Within PBEsol on HSE06 bands + spin-orbit coupling, electrons as charge carriers in alpha-SnSe [Pnma, orthorhombic] is found to have a conductivity effective mass m*_a (300 K) of 0.46 m_0, a b-axis conductivity mass at 300 K of 0.17 m_0 and a m*_cond (∥ c, 300 K) of 0.18 m_0.
Holes in orthorhombic GeS [Pnma] was studied in PBEsol on HSE06 bands, where its conductivity effective mass m*_a (300 K) equals 0.58 m_0, its b-axis conductivity mass at 300 K equals 1.7 m_0 and its m*_cond (∥ c, 300 K) equals 1.3 m_0.
Within PBEsol on HSE06 bands + spin-orbit coupling, holes in Li2TaNbO6 [R3] (remark: The conductivity mass isn't shown to be converged with the carriers' mesh of wavevectors; Along at least one direction, the mobility isn't converged) is found to have a conductivity effective mass m*_a (300 K) of 2.4 m_0 and a m*_cond (∥ c, 300 K) of 3.6 m_0.
Within PBEsol on HSE06 bands, electrons as charge carriers in wurtzite-derived Mg2PN3 is found to have a conductivity effective mass at 300 K of 0.41 m_0, a total DOS mass m_d* at T = 300 K of 0.40 m_0, an effective DOS N_eff (T = 300 K) of 0.64 ×10¹⁹ per cm³, a modeled Seebeck coefficient at a carrier concentration of 1 × 10¹⁸ cm⁻³ and 300 K of -340 μV K⁻¹, an ε_∞ of 3.80 and a static dielectric constant of 9.3.
Within PBEsol on HSE06 bands, valence-band holes in 2H-AgAlO2 is found to have a conductivity effective mass m*_a (300 K) of 2.5 m_0 and a m*_cond (∥ c, 300 K) of 3.1 m_0.
Within PBEsol on HSE06 bands, electrons in wurtzite MgSe [P63mc] is found to have a conductivity effective mass m*_a (300 K) of 0.22 m_0 and a m*_cond (∥ c, 300 K) of 0.21 m_0.
Electrons as charge carriers in chalcopyrite-type ZnSiP2 was studied in PBEsol on HSE06 bands, where its conductivity effective mass m*_a (300 K) equals 0.28 m_0 and its m*_cond (∥ c, 300 K) equals 0.87 m_0.
Within PBEsol on HSE06 bands, electrons as charge carriers in 1T-ZrSe2 [P-3m1, trigonal] (remark: The power factor isn't converged with the carriers' mesh of wavevectors) is found to have a conductivity effective mass m*_a (300 K) of 0.41 m_0 and a m*_cond (∥ c, 300 K) of 1.5 m_0.
Within PBEsol on HSE06 bands, electrons as charge carriers in wurtzite CdS is found to have a conductivity effective mass m*_a (300 K) of 0.19 m_0 and a m*_cond (∥ c, 300 K) of 0.17 m_0.
Valence-band holes in wakefieldite (YVO4) was studied in PBEsol on HSE06 bands (remark: At their thermal speed the carriers would travel less than 0.5 nm between collisions, so transport in bands, which the calculation assumes, doesn't hold), where its conductivity effective mass m*_a (300 K) equals 3.2 m_0 and its m*_cond (∥ c, 300 K) equals 7.1 m_0.
Within PBEsol on HSE06 bands + spin-orbit coupling, valence-band holes in 2H-WTe2 is found to have a conductivity effective mass m*_a (300 K) of 0.32 m_0 and a m*_cond (∥ c, 300 K) of 3.1 m_0.
Within PBEsol on HSE06 bands, electrons as charge carriers in chalcopyrite AgInS2 is found to have a conductivity effective mass m*_a (300 K) of 0.18 m_0 and a m*_cond (∥ c, 300 K) of 0.17 m_0.
Electrons as charge carriers in 2H beta-GaSe was studied in PBEsol on HSE06 bands (remark: Along at least one direction, the mobility isn't converged; The power factor isn't converged with the carriers' mesh of wavevectors), where its conductivity effective mass m*_a (300 K) equals 0.28 m_0 and its m*_cond (∥ c, 300 K) equals 0.41 m_0.
Within PBEsol on HSE06 bands + spin-orbit coupling, valence-band holes in 4H-SiC is found to have a conductivity effective mass m*_a (300 K) of 1.2 m_0 and a m*_cond (∥ c, 300 K) of 1.4 m_0.
Within PBEsol on HSE06 bands, electrons as charge carriers in CdSnP2 chalcopyrite is found to have a conductivity effective mass m*_a (300 K) of 0.10 m_0 and a m*_cond (∥ c, 300 K) of 0.091 m_0.
Valence-band holes in chalcopyrite ZnSiAs2 [I-42d, tetragonal] was studied in PBEsol on HSE06 bands + spin-orbit coupling, where its conductivity effective mass m*_a (300 K) equals 0.44 m_0 and its m*_cond (∥ c, 300 K) equals 0.30 m_0.
Electrons as charge carriers in ordered Cd0.5Zn0.5Te [P-4m2, tetragonal] was studied in PBEsol on HSE06 bands + spin-orbit coupling, where its conductivity effective mass m*_a (300 K) equals 0.11 m_0 and its m*_cond (∥ c, 300 K) equals 0.13 m_0.
Valence-band holes in 2H-CuAlO2 [P6_3/mmc, hexagonal] was studied in PBEsol on HSE06 bands, where its conductivity effective mass m*_a (300 K) equals 2.2 m_0 and its m*_cond (∥ c, 300 K) equals 12 m_0.
Valence-band holes in chalcopyrite-type CuPN2 was studied in PBEsol on HSE06 bands + spin-orbit coupling (remark: The mobility isn't shown to be converged with the carriers' mesh of wavevectors), where its conductivity effective mass m*_a (300 K) equals 2.5 m_0 and its m*_cond (∥ c, 300 K) equals 3.9 m_0.
Within PBEsol on HSE06 bands, electrons as charge carriers in CaC2-type BaO2 is found to have a conductivity effective mass m*_a (300 K) of 0.43 m_0 and a m*_cond (∥ c, 300 K) of 1.5 m_0.
Within PBEsol on HSE06 bands + spin-orbit coupling, valence-band holes in stannite-type Cu2ZnGeS4 is found to have a conductivity effective mass m*_a (300 K) of 0.90 m_0 and a m*_cond (∥ c, 300 K) of 0.80 m_0.
Within PBEsol on HSE06 bands, electrons as charge carriers in chalcopyrite MgSiP2 is found to have a conductivity effective mass m*_a (300 K) of 0.34 m_0 and a m*_cond (∥ c, 300 K) of 0.38 m_0.
Valence-band holes in CuAu-ordered GaAs0.5P0.5 was studied in PBEsol on HSE06 bands + spin-orbit coupling, where its conductivity effective mass m*_a (300 K) equals 0.43 m_0 and its m*_cond (∥ c, 300 K) equals 0.46 m_0.
Within PBEsol on HSE06 bands, holes in anatase TiO2 [I41/amd] (remark: The power factor isn't converged with the carriers' mesh of wavevectors) is found to have a conductivity effective mass m*_a (300 K) of 2.3 m_0 and a m*_cond (∥ c, 300 K) of 1.2 m_0.